First-principles data

* GaN(0001):F (3 F per 4 top Ga), ligand transfer F* + Hacac → acac* + HF, which hands acac to a top Ga atom (originally bonded to 3 N and 3 F), 1.40 nm² cell: HSE06-D3(BJ)//r2SCAN+rVV10 (remark: r2SCAN+rVV10 missed its lab check on barriers; a higher saddle may lie on the way; other bonds change too; the barrier may be largely the molecule's release from another site; the polar slab has an unscreened field) ΔE‡ relative to the adsorbed state 0.48 eV, energy of the transition state relative to the isolated reactants -2.61 eV, reverse barrier from the adsorbed products 0.39 eV
* the gas-phase protolysis AlF3 + HBr → AlBrF2 + HF: PBE0-D3(BJ)//ωB97X-D3(BJ) (remark: the same calculation in ωB97M-V missed its lab check on activation energies; the saddle lies below the separated products) H(TS) − H(separated reactants) at 298 K on the singlet (S = 0) surface -31.3 kJ mol⁻¹
* diffusion of the pair of substitutional Mo and a vacancy on Al sites along the Σ5 (310)[001] symmetric tilt grain boundary in CsCl-type IrAl: RPBE (remark: not checked against measurements; not relaxed in its magnetic state) migration activation energy E_a,m parallel to [001] 1.91 eV, lowest activation energy for migration along the boundary minus that in the bulk -1.46 eV, migration barrier in the easiest direction minus the bulk's, plus the segregation energy -2.80 eV
* c-boron monoarsenide, silicon on the boron site complexed with carbon on the arsenic site, charge 0, C3v symmetry, local vibrational mode: the 2nd highest of 9, 2-fold degenerate: RPBE at r2SCAN's lattice (remark: may lie within the host's longitudinal optical band) harmonic frequency calculated in the 64-atom host supercell with one k-point 784 1/cm
* amorphous oxide of Ga and Zn in the atomic ratio 5:1, Ga atom (with a share of the trapped electrons; neighbours O at 1.83, 1.87 and 1.89 Å; nearest metal Ga at 2.32 Å; 4.73 Å from the defect) at an O vacancy holding one H (charge -1; as H on metal; the missing O was bonded to 3 Ga; nearest metals Ga at 1.8 Å, Ga at 1.8 Å, Ga at 2.5 Å, Ga at 3.4 Å and Ga at 3.7 Å): r²SCAN (remark: a learned potential made the glass; metals trap two of the electrons) gain ΔN_s in sphere-integrated s-state occupation, referenced to the same atom in the defect-free system 0.12
* Co atom inserted into amorphous In2O3, charge +3, mean over cells' lowest sites: r²SCAN (remark: a learned potential made the glass) atoms-in-molecules (AIM) charge on Co 1.44 e, net spin moment 2 μ_B
* bare rutile TiO2(110), ordered monolayer of the carboxylic acid C7HF5O2 (R-COOH → RCOO* + H*, R = pentafluorophenyl, H* on a surface anion), 3.49 molecules per nm², 2 per cell: rev-vdW-DF2 (remark: sensitive to the slab's thickness) ⟨N_bonds⟩ (molecule–surface) 1.5 per molecule, average adsorbate–substrate bond length d(O–Ti) 2.08 Å
* hydroxylated h-La2O3(0001) (10.0 OH nm⁻²), band of the Hf-O stretch of OH bonded to Hf and two La (mixed with the skeletal bend at La bonded to eight O; one mode per cell) at the reacting site after the step O-HfCl3* + H2O → O-HfCl2(OH)* + HCl (earlier: HfCl4 binds at O-H and loses Cl as HCl), 1.2 nm² cell: r2SCAN+rVV10 (remark: not checked against measurements; one of several forms of this termination; the product may have lower forms; less sure, as it couples to atoms that were held) IR intensity per cell from the dynamic dipole normal to the surface 1.2 km/mol
* α-quartz SiO2(0001) with 9.7 geminal silanols per nm², then modified (added HF: 0.7 per nm²), recoil ejection of H2O from the surface, kick along the outward normal to the group H2O as a whole, which has no covalent bonds to the surface and whose O lies 0.68 Å below the highest atom, 1.44 nm² cell at 0 K: r2SCAN molecular dynamics (remark: not checked against measurements; may be off, as the trajectory didn't conserve energy well) estimated kinetic energy of outward center-of-mass motion of escaped H2O for a recoil of 0.7894 eV 0.00 eV
* interstitial Si near the interface of HfO2/SiO2 on Si(001), 2.6 Å into the amorphous SiO2 from interface 1, the upper (001) face of Si against SiO2, bonded to 2 O at charge +2, bonded to 1 O + 2 Si at charge -2: HSE (remark: one site in one model; one charge is only metastable; includes a wider rearrangement of the stack; the defect moves or rebonds away from this site; its depth differs with its charge; this method missed its lab check; includes rebonding) mass-weighted displacement ΔQ between charge states +2 and 0 22.0 amu^½ Å
* Ir(100) surface carrying 6.8 adsorbed chlorine atoms per nm², with no termination before adsorption, reaction HCl(g) → Cl(surface) + 1/2 H2(g), 1.18 nm² cell: r2SCAN+rVV10 (remark: this method missed its lab check) mean energy of reaction for building up this coverage from zero -1.35 eV
* amorphous multicomponent oxide with In, Ga and Zn cations in a mole ratio of 1:1:4, 14 O atoms (those within 4 Å of the defect) at an O vacancy holding two H (charge 0; as two H on metals; the missing O was bonded to 2 In and 2 Zn; nearest metals In at 2.0 Å, Zn at 2.1 Å, Zn at 2.2 Å, In at 2.9 Å and Ga at 3.1 Å): r²SCAN (remark: not checked against measurements; a learned potential made the glass) mean initial-state O 1s core-level shift (CLS) in binding energy vs. the same atoms without the defect 0.11 eV
* α-aluminum(III) oxide, oxygen self-interstitial complexed with yttrium on the aluminum site, in its lowest form at each charge: HSE (remark: not checked against measurements) lowest eigenvalue of the elastic dipole tensor in charge state 0 (positive for lattice expansion) 26.3 eV, median of the three elastic dipole tensor eigenvalues for the defect with charge 0 (positive when the crystal tends to expand) 31.9 eV, maximum eigenvalue of the elastic dipole tensor P_ij for q = 0 (positive = expansive) 53.4 eV
* zinc-blende ZnTe, tellurium divacancy, in its lowest form at each charge: DD-r2SCAN (remark: not checked against measurements) relaxation volume ΔV_rel of the 0 charge state -23.8 Å^3, minimum dE_f/dε over defect orientations for biaxial tensile strain in the (001) plane, charge state 0 41 meV/%, (dE_f/dε_∥)_max over orientations, (001) biaxial strain, tension positive, q = 0 125 meV/%, lowest slope of formation energy vs. tensile strain among defect orientations, uniaxial stress along [110], charge 0 8 meV/%, highest slope of formation energy vs. tensile strain among defect orientations, uniaxial stress along [110], charge 0 88 meV/%
* a single Ta adatom on Rh(111) under 3% of biaxial tension: transition-state theory on RPBE with PBEsol's prefactor (remark: not checked against measurements) Γ_hop per path in the easiest direction at 25 °C 1e+06 s⁻¹, Γ_hop per path in the easiest direction at 100 °C 1.9e+07 s⁻¹, Γ_hop per path in the easiest direction at 250 °C 5.5e+08 s⁻¹, Γ_hop per path in the easiest direction at 400 °C 3.5e+09 s⁻¹
* hydroxylated monoclinic HfO2 (-111) facet with 2.3 terminal OH and 2.3 μ-OH groups per nm², O atom (bonded to H and C, and to Hf of the surface; donating 2 H bonds to O) of intact adsorbed 2,2,6,6-tetramethyl-3,5-heptanedione (enol), coverage 0.57 per nm²: HSE06 ΔSCF on r2SCAN+rVV10 geometries (remark: its lab check passed, but had no case like this; at best metastable, as a reacted form is lower) binding energy E_b of the oxygen 1s level with respect to the vacuum level of the surface without adsorbates (calibrated to one measured line) 538.91 eV, binding energy offset of the oxygen 1s photoemission peak from the substrate's own peak 3.72 eV
* amorphous oxide of In and Zn in the atomic ratio 2:1, O atom (bonded to 3 In and 1 Zn at 2.10 to 2.20 Å), defect-free, quenched sample 6: r²SCAN (remark: such values missed their lab check; a learned potential made the glass) C_Q (e²qQ/h) of ¹⁷O -2.14 MHz, quadrupolar asymmetry parameter η_Q 0.47
* amorphous multicomponent oxide with In, Ga and Zn cations in a mole ratio of 2:3:1, Zn atom (bonded to 4 O; 3.46 Å from the defect) at an O vacancy (charge +2; the missing O was bonded to 1 In and 2 Ga; nearest metals Ga at 2.4 Å, In at 2.5 Å, Ga at 3.4 Å, In at 3.4 Å and Ga at 3.4 Å): HSE06 on r2SCAN geometries (remark: such values missed their lab check; a learned potential made the glass; includes a lasting rearrangement of the glass) C_Q(⁶⁷Zn) -27.7 MHz
* amorphous gallium zinc oxide (1:2 Ga:Zn) with one O replaced by F, at an O site originally bonded to Ga at 1.82 Å, Zn at 1.92 Å, Zn at 1.99 Å: r²SCAN (remark: a learned potential made the glass; not checked against measurements; one site in one model) Fermi level, counted upwards from the conduction band minimum, at which the ion takes two electrons and parts into a neutral O vacancy and a distant ion (charge +1) 0.52 eV
* Ru(0001), with a quarter layer of O in hcp hollows (2×2), C atom (bonded to 3 H and C; 2.9 Å above the adsorbate-free surface's top heavy atom; one of 2 alike) of intact adsorbed SiH2(NEt2)2, coverage 0.57 per nm²: RPBE ΔSCF on r2SCAN+rVV10 geometries (remark: its lab check passed, but had no case like this; partly dissociated, with a bond stretched by over 18%; at best metastable, as a reacted form is lower; a bond of the surface opens) E_B(C 1s) (E_F = 0, calibrated to one experimental line) 285.09 eV
* an extra Rh atom in organosilicate glass (SiCOH) with one methyl group to three Si, charge 0, mean over cells: DD-PBE0 on r2SCAN geometries (remark: not checked against measurements; the glass is a bond-switching model) barrier for 10 Å migration out of its deepest site 1.23 eV
* [CrO2(C4H5O6)(OH)](aq), tetrahedral, singlet, ligand bound by 1 alcohol O, protonated at alcohol O and carboxyl O ×2; ligand, in any protonation state: L-tartrate: ωB97M-V/SMD//B3LYP-D4 with no outer waters HOMO level -10.564 eV, LUMO energy level (E_LUMO, potentially a diffuse state) -1.536 eV, implicit solvation energy -107.8 kJ mol⁻¹, molecular dipole moment 11.59 D
* clean Cu(100) surface, C atom (bonded to 2 H and 2 C; one of 2 alike) of intact adsorbed Ru(EtCp)2, coverage 0.99 per nm²: r2SCAN ΔSCF on r2SCAN+rVV10 geometries (remark: not checked against measurements; partly dissociated, with a bond stretched by over 18%) core-level C 1s binding-energy shift (relative to C bonded to 2 H and 2 C in gaseous Ru(EtCp)2, after adding the adsorbate-free surface's work function) -0.69 eV, initial-state part of the C 1s shift (relative to C bonded to 2 H and 2 C in gaseous Ru(EtCp)2, after adding the adsorbate-free surface's work function) 1.38 eV, final-state (screening) part of the C 1s shift (relative to C bonded to 2 H and 2 C in gaseous Ru(EtCp)2, after adding the adsorbate-free surface's work function) -2.07 eV
* zinc blende ZnO doped with 8.33% Mn on the cation sites, stress-free, one quasi-random Zn44Mn4O48 cell: r2SCAN+rVV10 (remark: not checked against measurements) unit-cell edge length a 4.554 Å